With r²SCAN, we obtain for an In atom (neighbours O at 2.13, 2.17, 2.20 and 2.32 Å; nearest metal Zn at 2.97 Å; 2.26 Å from the defect) with the most spin in its sphere at an O vacancy (charge +1; the missing O was bonded to 2 In, 1 Ga and 1 Zn; nearest metals Zn at 2.2 Å, In at 2.3 Å, In at 2.3 Å, Ga at 2.5 Å and Zn at 3.3 Å) in InGaZnO<sub>4</sub> in the amorphous state (remark: not checked against measurements; a learned potential made the glass; the structure isn't a minimum in HSE06; it may ionize in a larger cell; this method's Ga and In couplings were 30 to 70% too small in two measured radicals; the isotropic part lacks core polarization; this form is never the stable one in HSE06) an isotropic ¹¹⁵In hyperfine coupling of 4638 MHz, a principal ¹¹⁵In hyperfine value (smallest in size) of 4562 MHz, a principal ¹¹⁵In hyperfine value (middle in size) of 4565 MHz and a principal ¹¹⁵In hyperfine value (largest in size) of 4787 MHz.

With HSE06 on r²SCAN geometries, we obtain for an In atom (neighbours O at 2.13, 2.13, 2.14, 2.17 and 2.19 Å; nearest metal In at 3.22 Å; 4.53 Å from the defect) at an O vacancy (charge +1; the missing O was bonded to 2 Ga and 1 Zn; nearest metals Ga at 1.8 Å, Zn at 2.0 Å, In at 2.5 Å, Ga at 3.0 Å and Zn at 3.2 Å) in amorphous In-Ga-Zn-O (In:Ga:Zn = 2:3:1) (remark: not checked against measurements; a learned potential made the glass; it may ionize in a larger cell; this method's Ga and In couplings were 30 to 70% too small in two measured radicals; the isotropic part lacks core polarization; this form is never the stable one in HSE06) an isotropic ¹¹⁵In hyperfine coupling of 163 MHz, a principal ¹¹⁵In hyperfine value (smallest in size) of 160 MHz, a principal ¹¹⁵In hyperfine value (middle in size) of 160 MHz and a principal ¹¹⁵In hyperfine value (largest in size) of 169 MHz.

With LAK on r²SCAN geometries, we obtain for an In atom (neighbours O at 2.06, 2.13, 2.16, 2.20, 2.30 and 2.32 Å; nearest metal Ga at 3.04 Å; 4.37 Å from the defect) at an O vacancy (charge +1; the missing O was bonded to 1 In and 2 Ga; nearest metals Ga at 1.7 Å, In at 2.1 Å, Ga at 2.4 Å, Ga at 2.7 Å and Ga at 3.5 Å) in amorphous In-Ga mixed oxide with a molar In-to-Ga ratio of 3:1 (remark: not checked against measurements; a learned potential made the glass; the isotropic part lacks core polarization; this form is never the stable one in HSE06) an isotropic ¹¹⁵In hyperfine coupling of 64.8 MHz, a principal ¹¹⁵In hyperfine value (smallest in size) of 63.9 MHz, a principal ¹¹⁵In hyperfine value (middle in size) of 64.7 MHz and a principal ¹¹⁵In hyperfine value (largest in size) of 66.0 MHz.

With HSE06 on r²SCAN geometries, we obtain for an In atom (neighbours O at 2.12, 2.15, 2.17 and 2.27 Å; nearest metal Zn at 3.16 Å; 1.84 Å from the defect) with the most spin in its sphere at an O vacancy (charge +1; the missing O was bonded to 1 In and 2 Zn; nearest metals Zn at 1.8 Å, In at 1.8 Å, Zn at 1.9 Å, Ga at 3.5 Å and Ga at 3.7 Å) in amorphous In-Ga-Zn-O (In:Ga:Zn = 1:2:1) (remark: not checked against measurements; a learned potential made the glass; this method's Ga and In couplings were 30 to 70% too small in two measured radicals; the isotropic part lacks core polarization; this form is never the stable one in HSE06) an isotropic ¹¹⁵In hyperfine coupling of 4464 MHz, a principal ¹¹⁵In hyperfine value (smallest in size) of 4383 MHz, a principal ¹¹⁵In hyperfine value (middle in size) of 4388 MHz and a principal ¹¹⁵In hyperfine value (largest in size) of 4621 MHz.

With r²SCAN, we obtain for an In atom (neighbours O at 2.06, 2.10, 2.12, 2.27, 2.32 and 2.58 Å; nearest metal Zn at 2.97 Å; 3.65 Å from the defect) at interstitial H (charge 0; as H on metal; nearest metals Zn at 1.8 Å, Zn at 1.8 Å, Ga at 2.5 Å, Zn at 2.9 Å and Zn at 3.0 Å) in amorphous In-Ga-Zn-O (In:Ga:Zn = 1:1:2) (remark: a learned potential made the glass; the structure isn't a minimum in HSE06; this method's Ga and In couplings were 30 to 70% too small in two measured radicals; the isotropic part lacks core polarization; this form is never the stable one in HSE06) an isotropic ¹¹⁵In hyperfine coupling of -14.4 MHz, a principal ¹¹⁵In hyperfine value (smallest in size) of -14.0 MHz, a principal ¹¹⁵In hyperfine value (middle in size) of -14.4 MHz and a principal ¹¹⁵In hyperfine value (largest in size) of -14.8 MHz.

With HSE06 on r²SCAN geometries, we obtain for an In atom (neighbours O at 2.09, 2.11, 2.13, 2.16 and 2.19 Å; nearest metal Zn at 3.03 Å; 4.77 Å from the defect) at an O vacancy (charge +1; the missing O was bonded to 2 Ga and 1 Zn; nearest metals Ga at 1.7 Å, Zn at 2.0 Å, Ga at 2.3 Å, Zn at 3.0 Å and In at 3.1 Å) in amorphous In-Ga-Zn-O (In:Ga:Zn = 2:1:2) (remark: not checked against measurements; a learned potential made the glass; it may ionize in a larger cell; this method's Ga and In couplings were 30 to 70% too small in two measured radicals; the isotropic part lacks core polarization; this form is never the stable one in HSE06) an isotropic ¹¹⁵In hyperfine coupling of 195 MHz, a principal ¹¹⁵In hyperfine value (smallest in size) of 191 MHz, a principal ¹¹⁵In hyperfine value (middle in size) of 191 MHz and a principal ¹¹⁵In hyperfine value (largest in size) of 204 MHz.

With r²SCAN, we obtain for an In atom (neighbours O at 2.05, 2.07, 2.11 and 2.20 Å; H at 2.07 Å; nearest metal Zn at 3.05 Å; 2.07 Å from the defect) at interstitial H (charge 0; as H on metal; nearest metals Zn at 1.7 Å, In at 2.1 Å, In at 2.4 Å, In at 3.0 Å and In at 3.3 Å) in amorphous In-Zn mixed oxide with a molar In-to-Zn ratio of 1:1 (remark: a learned potential made the glass; the structure isn't a minimum in HSE06; this method's Ga and In couplings were 30 to 70% too small in two measured radicals; the isotropic part lacks core polarization; this form is never the stable one in HSE06) an isotropic ¹¹⁵In hyperfine coupling of -132 MHz, a principal ¹¹⁵In hyperfine value (smallest in size) of -114 MHz, a principal ¹¹⁵In hyperfine value (middle in size) of -139 MHz and a principal ¹¹⁵In hyperfine value (largest in size) of -143 MHz.

Calculations on an In atom (neighbours O at 2.11, 2.11, 2.13, 2.16, 2.30 and 2.33 Å; nearest metal Ga at 3.03 Å; 3.62 Å from the defect) at an O vacancy (charge +1; the missing O was bonded to 2 Ga and 1 Zn; nearest metals Zn at 1.8 Å, Ga at 1.8 Å, Ga at 2.3 Å, Zn at 3.5 Å and In at 3.6 Å) in amorphous In-Ga-Zn oxide (In:Ga:Zn = 1:4:1) with HSE06 on r²SCAN geometries (remark: not checked against measurements; a learned potential made the glass; this method's Ga and In couplings were 30 to 70% too small in two measured radicals; the isotropic part lacks core polarization; this form is never the stable one in HSE06) yield an isotropic ¹¹⁵In hyperfine coupling of 35.0 MHz, a principal ¹¹⁵In hyperfine value (smallest in size) of 34.3 MHz, a principal ¹¹⁵In hyperfine value (middle in size) of 34.3 MHz and a principal ¹¹⁵In hyperfine value (largest in size) of 36.3 MHz.